When KMoO(PO4)Cl in P4/nmm, No. 129 is calculated with r2SCAN+U, the hole effective mass mh* in the (001) plane is 4.5 m0.